According to LDA, the (010) facet of SrSO3 (strontium sulphite) in P21/m, monoclinic (film 5.3 angstroms in thickness) has a CBM depth below vacuum of 1.95 eV.

According to PET-OMAD-S (machine-learned potential), the (100) facet of ordered W0.8Mo0.2 in I4/m, tetragonal (film 3.5 angstroms in thickness) has an E_surf of 3.66 J m-2.

According to r²SCAN+D3(BJ), ordered ZrI2.5Cl0.5 in Amm2, orthorhombic has a heat of formation of -1.51 eV atom⁻¹.

At the PBEsol level, Sc substituting for Ba (site 1 of 3) in Ba5Ta4O15 in P-3m1 (1 in 5) shows a ΔE_sub of 2.01 eV.